At the SevenNet-l3i5 (machine-learned potential) level, MgGaSiN3 (Cc) (-1% biaxial strain in the (001) plane) shows a volume of 11.0 Å³/atom.

According to DFT-PBEsol, Ni6SbSi (P4/mmm, #123) has a volume of 11.4 Å³/atom.

At the MVS level, AgScSe2 (P3m1) (on the lattice of AgAlSe2) shows an effective mass of electrons of 0.65 mₑ.

At the MACE-MPA-0 (machine-learned potential) level, Sc2AsSb (R-3m) shows a volume of 23.0 Å³/atom.

According to rMS-RPBEl, C5H5NO3S (P21/c) has an effective mass of electrons of 2.46 mₑ.

According to DFT-PBEsol, Ba2P2Sn (Immm, #71) has a calculated E_g of 0.00 eV.

At the optB88-vdW level, Hg4SSe2Te (I-42m) (remark: doubtful: it includes the strain energy of another functional's geometry) shows an E_f of -0.11 eV per atom.

At the LAK level, Ge3Pb4Sn (Amm2, #38) (at 1 GPa) shows a calculated E_g of 0.00 eV.